Calculated properties

Within r2SCAN, the (001) surface of Hf2N2O in C2/c (7.2 Å thick) is found to have a valence band maximum below the vacuum level of 7.38 eV.
A 2D sheet of cadmium chloride in R-3m (thickness 1 layer) was studied in revPBE+D3(BJ), where its valence band maximum below the vacuum level equals 7.92 eV.
The (010) surface of HfGeN2O in Cc (6.2 Å film) was studied in PBE, where its valence band maximum below the vacuum level equals 4.98 eV.
Within LDA, the (11-20) surface of Ag2Cu3Cl4Br in R3m (3.9 Å film) is found to have a valence band maximum below the vacuum level of 5.27 eV.
Within PBE, the (10-11) surface of carbon in R-3 (7.1-Å-thick slab passivated with hydrogen) is found to have a valence band maximum below the vacuum level of 4.25 eV.
The (100) surface of SnSi2Ge3 in I-4m2 (6.1-Å-thick slab passivated with hydrogen) was studied in HSE06@PBE, where its valence band maximum below the vacuum level equals 4.81 eV.
Within rev-vdW-DF2, a 2D sheet of Bi2Sb2SeTe5 in C2/m (thickness 1 layer) is found to have a valence band maximum below the vacuum level of 5.38 eV.
The (10-10) surface of 6H-ZnS in P63mc (10.9 Å film) was studied in HSE06@PBE, where its valence band maximum below the vacuum level equals 5.88 eV. In the lab, ZnS (phase not stated) shows an ionisation energy of 7.5 eV.
Within HSE06@PBE, a (001)-cut slab of zirconium dioxide (~14 Å thick) is found to have a valence band maximum below the vacuum level of 7.14 eV.
Within LDA, the (100) surface of silver sulphide in P43212 (8.9 Å thick) is found to have a valence band maximum below the vacuum level of 5.70 eV.
Within PBE0@PBE, Se substituting for Te (site 3 of 6) in a sheet of Bi3SbTe6 (1 in 12) is found to have a valence band maximum below the vacuum level of 5.87 eV.
Within PBE0@PBE, the (111) surface of fluorite CdF2 in Fm-3m (12.7 Å film) is found to have a valence band maximum below the vacuum level of 10.40 eV. In the lab, CdF2 (Fm-3m) shows an ionisation energy of 11.7 eV (photoemission threshold, Ar-sputtered and annealed surface, UPS).